DFT results

ωB97M-V//ωB97X-D3(BJ) predicts that the gas-phase dissociation Si(nPr)F3 → SiF3 + nPr (remark: not checked against measurements) has a bond dissociation energy (BDE) at 0 K of 4.26 eV.
r2SCAN on r2SCAN+rVV10 geometries predicts that a surface Al atom (bonded to 3 N, and to O of the adsorbate; 0.1 Å below the adsorbate-free surface's top heavy atom) beside intact adsorbed EtOH on pristine AlN (101̄0) facet (coverage 1.08 per nm²) (remark: at best metastable, as a reacted form is lower) has a ground-state Bader charge of Al of 2.41 e and a QTAIM charge of Al in the presence of the core hole, including the hole's charge of 2.73 e.
RPBE at r2SCAN's lattice gives a pair made of a Si-for-Hf substitution and a vacant Hf site in baddeleyite-type HfO₂ (charge -4, C1 symmetry) a mean Si–O distance (defect Si to 2 O neighbours) of 1.589 Å.
harmonic transition-state theory on r2SCAN+rVV10//rev-vdW-DF2 gives the reaction CHOH* → HCO* + H* on Si-terminated C49-TiSi2(021) (axes a < c < b) (remark: the same calculation in rev-vdW-DF2 missed its lab check on barriers) a log10 of the forward rate constant in s⁻¹ at 200 °C of 10.2, a log10 of the forward rate constant in s⁻¹ at 300 °C of 10.7, a log10 of the forward rate constant in s⁻¹ at 400 °C of 11.1 and a log10 of the reverse rate coefficient in s⁻¹ per surface site at 300 °C, for unit coverages of the reacting species of 3.4.
r2SCAN+rVV10 gives an O atom (bonded to H and C, and to 2 Mo of the surface) of intact adsorbed MeOH on Mo(110) with half a monolayer of O adsorbed at three-fold hollows in a (2×1) pattern (coverage 0.89 per nm²) an O–H bond length of 0.97 Å, an O–C bond length of 1.45 Å, a shortest O–Mo bond length to the surface of 2.40 Å, a maximum O–Mo bond distance to the substrate of 2.41 Å and a z coordinate relative to the highest non-hydrogen atom of the slab without adsorbate of 0.9 Å.
B3LYP-D4/C-PCM predicts that the third transition state of the Ga-As cleavage reaction in the aqueous etching of GaAs by HF (modeled with the Ga(OH)₂(H₂O)-AsH₂ cluster) (3 further explicit waters, etchant at 1 mol/L, a path on which the metal first binds the new group; at this point: Ga-As breaks) has a Ga–As_LG distance (LG: leaving group) of 3.048 Å and an imag. freq. (abs. value) of 37 1/cm.
LDA on r2SCAN+rVV10 geometries gives the 180° domain boundary on (101̄0) in wurtzite Al₀.₆₃₀Sc₀.₃₇₀N (the zigzag inversion boundary IDB*, one random arrangement of 216 sites) (remark: not checked against measurements) a wall energy of 154 mJ/m² and an average domain wall migration barrier per unit area for a one-step advance of a flat wall of 293 mJ/m².
optB88-vdW//rev-vdW-DF2 gives SiClOC(CH3)(CHC(CH3)(O)) adsorbed on Sc/Si-terminated ScSi(010) (axes c < a < b) (remark: the same calculation in rev-vdW-DF2 missed its lab check; the program warned about an electronic state) a formation energy referenced to gas-phase CH₄, H₂O, SiH₄, HCl and H₂ of 0.35 eV.
r2SCAN gives a single interstitial Al atom in a-Si₂N₂O (charge +3, mean over cells' lowest sites) (remark: a learned potential made the glass; the guest binds to a flaw of the glass in some cells) a net Bader charge of Al of 2.54 e and a total spin magnetic moment of 0 μB.
PBE0-D3(BJ) on r2SCAN+rVV10 geometries gives one He atom in densified vitreous SiO₂ (remark: not checked against measurements; the glass is a bond-switching model) a median E_a for permeation (highest transition state on the easiest route through the glass vs. the free gas, n = 5 cells) of 0.49 eV and an overall diffusion barrier along the optimal minimum-energy path (MEP) through the glass, referenced to the lowest-energy site (5-cell median) of 0.52 eV.
rev-vdW-DF2 gives the reaction Al(Cp)* → Al* + (Cp)* on Al-terminated RuAl(100) (remark: DFT didn't follow the whole path) a breaking Al-C bond distance at the TS of 2.40 Å, an absolute value of the transition-state imaginary frequency, frozen slab of 52 1/cm, a net atomic Bader charges summed over the adsorbate in the transition state of -0.72 e and a ZPE correction to E_a,fwd of -0.06 eV.
rev-vdW-DF2 predicts that an 8-layer stack of BN in Ab Bc Ca Ab Bc Ca Ab Bc stacking (sites lettered from the bottom, anions in capitals) (remark: not checked against measurements) has a V_8 − V_7 (mean electrostatic potential at each layer's atoms, layers numbered from the bottom) of 108.0 mV.
r2SCAN with semicore states gives a Ga atom (bonded to 4 O at 1.85 to 1.89 Å) in amorphous In-Ga-Zn-O (In:Ga:Zn = 2:1:1) (defect-free, quenched sample 3) (remark: such values missed their lab check; a learned potential made the glass) a ⁷¹Ga quadrupole coupling constant (C_Q) of -9.3 MHz.
r2SCAN+rVV10 predicts that a C atom (bonded to 2 C and N) of intact adsorbed aniline on clean (0001)-oriented α-Al₂O₃ surface (coverage 0.73 per nm²) has a C-C bond distance of 1.39 Å, a C–N bond length of 1.44 Å and a z coordinate relative to the highest non-hydrogen atom of the slab without adsorbate of 2.5 Å.
HISS predicts that a vacant O site with NH introduced, near the interface of amorphous SiO₂ on amorphous InGaZnO₄ (0.8 Å into the amorphous InGaZnO4 from interface 1) (remark: one site in one model; a metastable level in HSE06; includes a wider rearrangement of the stack; the same calculation in HSE06 missed its lab check) has an ε(+2/+1) − E_VBM, a-InGaZnO₄ of 2.03 eV.
PBEsol gives Ti on Ir's site at the 1/2⟨110⟩ 60° dislocation in Ir (Fm-3m) (Burgers vector 1/2⟨110⟩, line along ⟨110⟩, glide plane (111), one defect per 8.1 Å of line) a Ti nearest-neighbour distance at the dislocation core of 2.6 Å, a Löwdin Q(Ti), core site of 0.34 e, a distance of the lowest-energy site from the dislocation core centre of 4.2 Å and an excess Voronoi volume of the lowest-energy site, evaluated in the undecorated dislocation core of 8.2 %.
rev-vdW-DF2 gives In in place of one Co atom in the top plane of the ferromagnetic Co(0001) surface (In relaxes off the site) (remark: this method missed its lab check on pure metals) a formation energy of substitutional In on the Co site relative to InH₃(g) − 3/2 H₂(g) and ferromagnetic Co(s) of -3.00 eV and a segregation energy E_seg with respect to the same type of site at a depth of 4.0 Å (negative if this site is favoured) of -2.05 eV.
HSE06 on r2SCAN geometries predicts that a Ga atom (neighbours O at 1.85, 1.90 and 1.92 Å; H at 1.57 Å; nearest metal Ga at 2.94 Å; 1.57 Å from the defect) at an O vacancy holding one H (charge 0; as H on metal; the missing O was bonded to 1 Ga and 3 Zn; nearest metals Ga at 1.9 Å, Zn at 2.4 Å, Zn at 2.6 Å, Ga at 2.8 Å and Zn at 2.9 Å) in amorphous Ga-Zn oxide (Ga:Zn = 1:1) (remark: a learned potential made the glass; this form is never the stable one in HSE06) has a s-orbital spin population in the atom's PAW sphere of 0.003 electrons, a p component of the local spin magnetization in the PAW sphere of 0.005 electrons and a d contribution to the atomic spin moment inside the PAW sphere of 0.000 electrons.
rev-vdW-DF2 gives a 6-atom W cluster on monolayer 1T-HfS2 (lowest form found, unreacted with the surface) (remark: the same calculation in r2SCAN+rVV10 missed its lab check; rests on an intact structure that is metastable against reacting with the surface) an energy released per atom when isolated adatoms aggregate into the cluster (positive if exothermic) of 0.93 eV, a binding energy of one atom to the rest of the adsorbed cluster, relative to an isolated adatom (positive if bound) of 2.04 eV, an energy per atom relative to the bulk metal of 2.70 eV, an energy released per atom on forming the adsorbed cluster from free gas-phase atoms (positive if exothermic) of 6.03 eV, a reaction energy for dissociation into adsorbed fragments of 4 and 2 atoms of 4.01 eV and a reaction energy for dissociation into adsorbed fragments of 3 and 3 atoms of 4.02 eV.
transition-state theory on r2SCAN+rVV10 predicts that the reaction PH3(g) + H* → PH2* + H2(g) (exchange with a surface group; the two bonds swap partners) at a surface Si atom on H-covered Si0.75Ge0.25(001)-2×1, strained to the lattice of Si (−1.0%) (2.36 nm² cell) (remark: not checked against measurements; one random arrangement of the alloy) has a log10 of the rate in s⁻¹ per unoccupied site for gas-phase reactant at 1 Torr crossing the barrier at 400 °C of -11.2, a log10 of the rate in s⁻¹ per unoccupied site for gas-phase reactant at 1 Torr crossing the barrier at 600 °C of -7.9, a log10 of the rate in s⁻¹ per unoccupied site for gas-phase reactant at 1 Torr crossing the barrier at 800 °C of -5.8 and a log10 of the rate in s⁻¹ per unoccupied site for gas-phase reactant at 1 Torr crossing the barrier at 1000 °C of -4.3.
RPBE on rescaled r2SCAN geometries gives a free-standing 0.57 nm thick (001) film of TaP (I41md) (4 atomic layers, unlike faces with the top one Ta-terminated, 300 K, current along the more conductive in-plane <100> axis) (remark: not checked against measurements; functionals differ widely on its moments) a Sharvin conductance per unit width of 5.03 G₀/nm, a ballistic Landauer conductance per cross-sectional area G/A of 0.679 ×10¹⁵ S/m², a ballistic G/A as a fraction of the bulk value of 13.5, a relative conductivity σ/σ_bulk (constant-τ approximation, same τ for both) of 7.95 and a G↑/(G↑ + G↓) in the ballistic limit (↑ = majority spin) of 48 %.
r2SCAN gives a Ti interstitial in monoclinic B₄C (Cm) (remark: this charge state isn't settled) a Bader charge on Ti for defect charge state q = 0 of 1.43 e.
HSE06 on r2SCAN geometries predicts that an O atom (bonded to 3 In and 1 Zn; to 2 In and 1 Zn without the defect; 3.86 Å from the defect) at an O vacancy (charge 0; the missing O was bonded to 2 In and 1 Zn; nearest metals In at 1.7 Å, Zn at 1.7 Å, In at 1.8 Å, Zn at 3.4 Å and Zn at 3.5 Å) in a-In-Zn-O (cation ratio In:Zn = 1:1) (remark: such values missed their lab check; a learned potential made the glass) has an oxygen-17 quadrupolar coupling C_Q of 4.20 MHz.
LC-ωPBE-D3(BJ)/SMD//B3LYP-D4 gives HF-mediated Sc–O bond scission in the Sc₂O₃ model cluster ScF₂(H₂O)-OSc(OH)₂(H₂O) in water (3 further explicit waters, etchant at 1 mol/L, a path on which the metal first binds the new group) (remark: this method missed its lab check; the change with temperature is unreliable; rough, as its top isn't a saddle; the metal has fewer neighbors than in many solids, so may react far more easily than its film; the metal may hold too few waters; ωB97M-V's barriers on metals are below measured ones; forms with a further bridge, which can be much lower, were left out) a log10 of the Eyring rate constant per bond (s⁻¹) at 80 °C and 1 M etchant of 5.7.
CCSD(T)-corrected RPA+rSE//r2SCAN+rVV10 predicts that HCl adsorbed on Si(100)-(2×1), with one Cl on each dimer atom (coverage 0.85 per nm², intact) (remark: not checked against measurements) has an adsorption energy E_ads (negative = exothermic) of -0.16 eV.
rev-vdW-DF2 on r2SCAN+rVV10 geometries predicts that single Mn atom on S-deficient freestanding monolayer 1T-ZrS₂, one S atom removed from the top surface (remark: the same calculation in r2SCAN+rVV10 missed its lab check) has an energy at the penetration transition state, referenced to the free atom of -1.09 eV and a saddle-point energy for permeation through the sheet, relative to an adatom on the pristine sheet of 1.86 eV.
PBEsol predicts that Zn-doped Cu(111) with 0.25 ML Zn substituted in the surface layer (remark: the added element's arrangement is assumed) has an electron work function of 4.79 eV.
r2SCAN+rVV10 gives Cr(CO)6 adsorbed on β-Si3N4(0001) with 6.0 NH2 and 6.0 NH per nm² (coverage 0.67 per nm², intact) (remark: not checked against measurements) an adsorption energy E_ads (negative = exothermic) of -0.43 eV.
B3LYP-D4/C-PCM with no outer waters gives [TiO(H₂PO₄)(H₂O)₄]⁺ dissolved in water (distorted octahedral, singlet, ligand bound by 1 phosphoryl O, protonated at phosphoryl O ×2; ligand, in any protonation state: phosphate) a highest vibrational wavenumber in the harmonic approximation of 3828 1/cm.
r2SCAN+rVV10 gives polar orthorhombic (Pca21) Hf0.5Zr0.5O2 with Ti on 6.25% of the cation sites ((001) film at -3% biaxial strain, one quasi-random Hf15Zr15Ti2O64 cell, single domain, axis 1 the long one and 3 along the polarization as counted from fluorite) (remark: functionals disagree widely) a clamped-ion piezoelectric stress constant e33 of 0.70 C/m2 and an e33^int of -1.13 C/m2.
r2SCAN predicts that an O atom (bonded to 2 In, 1 Ga and 1 Zn; 2.99 Å from the defect) at an O vacancy holding two H (charge +2; as one H on metal and a hydroxyl; the missing O was bonded to 2 In, 1 Ga and 1 Zn; nearest metals Zn at 2.0 Å, Ga at 2.1 Å, In at 2.5 Å, In at 2.9 Å and Ga at 3.2 Å) in amorphous In-Ga-Zn-O (In:Ga:Zn = 1:2:1) (remark: such values missed their lab check; a learned potential made the glass) has an oxygen-17 quadrupolar coupling C_Q of 2.15 MHz and a η (EFG) of 0.47.
ωB97M-V//r2SCAN+rVV10 gives the reaction Y* + 3 F* + Si(CH3)3(OCH3)(g) → Y vacancy + YF2(OCH3)(g) + SiF(CH3)3(g) at a top Y atom (originally bonded to 8 F) on (010) surface of YF₃ (1.66 nm² cell) (remark: r2SCAN+rVV10 missed its lab check on which materials etch) an energy change of the overall reaction per etched atom of 6.69 eV.